1. In₃GaAs₂Sb₂ (space group Pm, no. 6), Inᵢ×, cell size N_atoms = 32: DFT-PBEsol density of electronic states g(E) within roughly 0.4 eV on either side of the Fermi level 0.403 states/eV per atom